PBE gives hexagonal Fe₆TbGe₄ [No. 187] a heat of formation of -0.20 eV atom⁻¹. PBE predicts that rock-salt InN [No. 225] has a Poisson's ratio νH in the Hill approximation of 0.256, a longitudinal sound velocity vl (polycrystalline) of 5.884 km s⁻¹, a polycrystalline transverse sound velocity of 3.370 km s⁻¹ and a θD from the mean sound velocity of 473.5 K. When InN (P63mc) is measured, the Debye temperature is 660 K (298 K). HSE06@PBE gives tetragonal AgLi₃Cl₃Br [No. 107] (uniaxial [110] strain of -2%) a calculated energy gap of 3.90 eV. SCAN predicts that rhombohedral SrAg₄AsBi [No. 160] (remark: doubtful: it includes the strain energy of another functional's geometry) has a heat of formation of -0.29 eV atom⁻¹. GFN1-xTB (tight binding) predicts that monoclinic GeCSi₆ [No. 8] has a mean atomic volume of 19.2 Å3/atom. LDA predicts that monoclinic NiPt₂PdSi₄ [No. 6] has an electronic density of states near the Fermi level (within about 0.2 eV) of 0.296 states/eV per atom. PBEsol predicts that CrNbS4 [Cmmm] (-0.75% biaxial strain in the (001) plane) has an electronic density of states near the Fermi level (within about 0.2 eV) of 0.509 states/eV per atom, a DOS spin polarization near EF of 22.58 %, a largest local spin magnetic moment μ_spin of 2.223 μ_B, an energy relative to the unstrained structure of 1.368 meV/atom and an average in-plane stress (tensile positive) of -1.487 GPa. PBEsol predicts that a free-standing 2D crystal of GaTlSe₂ (remark: doubtful) has a VBM depth below vacuum of 5.21 eV. PBE+D3 gives buetschliite (CaK₂C₂O₆) (ε_biax = -1.5% in the (0001) plane) a calculated min. direct gap of 4.446 eV. PBEsol gives tetragonal SnFeCu₂Se₄ [No. 121] (uniaxial [110] strain of -1%) a mean transverse strain ε_trans of 0.357 %. PBE+U predicts that cubic Ni₄FeMgO₈ [No. 216] has a largest local spin magnetic moment μ_spin of 4.180 μ_B. LDA (VWN) predicts that orthorhombic CaSrO₂ [No. 62] (remark: doubtful: it includes the strain energy of another functional's geometry) has a ΔE (vs. P6̄m2 phase) of -17.21 meV/atom.